Simulation summary

vdW-DF-cx run on HfAg3 (P63/mmc), on the lattice of HfPd3 finished: density of states within about 0.4 eV of the Fermi level = 0.921 states/eV per atom
RPBE run on HfMo2N3 (hafnium molybdenum nitride) (P63/mmc, no. 194) finished: density of states within about 0.4 eV of the Fermi level = 0.335 states/eV per atom
DFT (PBEsol) run on Pt6STe5 (Cm, no. 8), +5.4% [100]/[010] shear strain finished: density of states within about 0.4 eV of the Fermi level = 0.464 states/eV per atom, energy relative to the unstrained cell = 6.281 meV/atom, shear stress = 1.746 GPa
DFT (PBEsol) run on SnSi3 (P3m1), at 3 GPa finished: density of states within about 0.4 eV of the Fermi level = 0.179 states/eV per atom
r2SCAN meta-GGA run on VCoNiSi3 (vanadium cobalt nickel silicide) (R3m, no. 160), +2.4% axial strain in the [0001] direction finished: density of states within about 0.4 eV of the Fermi level = 0.476 states/eV per atom, energy relative to the unstrained cell = 6.454 meV/atom, uniaxial stress, positive in tension = 6.520 GPa
revTPSS run on Nb2VN3 (P-6m2) finished: density of states within about 0.4 eV of the Fermi level = 0.191 states/eV per atom
r2SCAN meta-GGA run on HfZr2TiSi8 (hafnium zirconium titanium silicide) (Amm2, no. 38) finished: density of states within about 0.4 eV of the Fermi level = 0.231 states/eV per atom
DFT (PBEsol) run on klockmannite copper(II) selenide (P63/mmc, no. 194), at 2.5 GPa finished: density of states within about 0.4 eV of the Fermi level = 0.316 states/eV per atom